{"formula": "monoclinic Ag1 O3 Ta1", "sg": "C2/m", "case": "pressure: 3 GPa", "xc": "r2SCAN-L", "effective mass of electrons [m_e]": 0.53}
{"formula": "IrSeF", "sg": "P3m1", "xc": "rev-vdW-DF2", "remark": "doubtful", "effective mass of electrons [m_e]": 0.88}
{"formula": "hexagonal Br1 Cl2 Cs3", "sg": "P-6m2", "case": "uniaxial strain ε = +0.8% along [0001]", "xc": "rSCAN", "effective mass of electrons [m_e]": 0.41}
{"formula": "Cs2NaBi", "sg": "P63/mmc", "xc": "r2SCAN+D4", "effective mass of electrons [m_e]": 0.14}
{"formula": "Tl2SnSe3", "sg": "P-1", "xc": "SOGGA", "effective mass of electrons [m_e]": 0.25}
{"formula": "orthorhombic Ag2 Cl4 Zn1", "sg": "Ama2", "xc": "vdW-DF2", "effective mass of electrons [m_e]": 0.37}
{"formula": "trigonal As4 Ge1 S7", "sg": "P-3m1", "xc": "GLLB-SC", "effective mass of electrons [m_e]": 0.27}
{"formula": "tetragonal O6 Pb1 Ta2", "sg": "P4/mmm", "xc": "r²SCAN", "remark": "doubtful", "effective mass of electrons [m_e]": 0.47}